Computed values

Task: estimate the r2SCAN on HSE06 geometries result for Pd on Hf's site in monoclinic HfO2 (P21/c) (charge +2, spin 1, about C1 symmetry, nucleus: O with 3 Hf at 2.16 to 2.22 Å, 2.61 Å from the atom with the most spin).
Answer: ¹⁷O nuclear quadrupole coupling e²Qq/h -11.2 MHz and net spin within the atom's Voronoi cell 0.696 electrons